Q: What does HSE06 give for Cs3ZnCl5 (I4/mcm)?
A: The calculated electronic band gap is 5.79 eV.

Q: What does r2SCAN+U+rVV10 give for Cs2NaMoCl6 (R3)?
A: The calculated electronic band gap is 3.41 eV.

Q: What does r2SCAN give for LiAgIn2Po4 (I-4)?
A: The V/N is 36.9 Å3/atom.

Task: estimate the r2SCAN+U result for FeNbCl6 (C2).
Answer: E_f -1.38 eV/atom

Task: estimate the r2SCAN result for Be10Al2C5N2 (P-3m1).
Answer: magnetic moment 0.00 μB/atom

Q: What does rev-vdW-DF2 give for TlInTeSe (Ima2)?
A: The V/N is 30.7 Å3/atom.

Task: estimate the r2SCAN+rVV10 result for Pa3NbSb5 (P63/mcm).
Answer: magnetic moment 0.37 μB/atom

Q: What does r2SCAN give for Sc2TcO5 (C2/m)?
A: The magnetic moment is 0.38 μB/atom.